diamond-cubic Ge in Fd-3m, interstitial O, at the measured lattice, charge 0, atom: Ge with 1 O at 1.79 Å and 3 Ge at 2.42 to 2.43 Å, 1.8 Å from the defect / r²SCAN ΔSCF (remark: such values missed their lab check; one k-point can split like atoms by about 0.3 eV; it made Ge-O's shifts about four times too small; r2SCAN's shift here is over 25% off that measured for like bonds) / change in germanium 2p binding energy from its perfect-crystal value: 0.20 eV